Simulation summary

PuMnGe (P63/mmc) by DFT (r2SCAN) => Ge 4s electron count per atom (filled states) 1.2, germanium 4s band centre (filled states only, Fermi level at zero) -8.89 eV, Ge 4p electron count per atom (filled states) 2.9, germanium 4p band centre (filled states only, Fermi level at zero) -2.77 eV
RbK2OsO4 (I-4m2) by DFT (r2SCAN) => hull distance 11 meV/atom, atomisation energy per atom 4.26 eV per atom, mass density 4.67 g/cm³, E$_{form}$ (SOC) -1.518 eV per atom